Calculated properties

formula  theory  hydrogen–hydrogen distance in the transition structure (bond being broken) [Å]  H-Cl bond length in the transition state (forming bond) [Å]  TS imaginary mode frequency with a frozen slab (absolute value) [1/cm]  net Bader charge of the adsorbate at the transition state [e]  ΔE_ZPE‡ for the forward reaction [eV]
the reaction H2* + Cl* → HCl* + H* on Al-terminated Ni2Al3(10-11)  rev-vdW-DF2  1.30  1.41  59  -0.81  0.03